Simulation summary

1. beta-Ga<sub>2</sub>O<sub>3</sub>, interstitial Al, q = +3, defect density 1×10²⁰ cm⁻³, without phonon-carrier scattering: PBEsol (partly with r2SCAN force constants) + T-matrix and Boltzmann transport (remark: the same calculation in r2SCAN missed its lab check on dopants that give free carriers; the defect's scattering is probably a little low; the longest shear waves are probably too slow) mean phonon-defect scattering rate from the force-constant change alone (1 THz) 1.6 ns⁻¹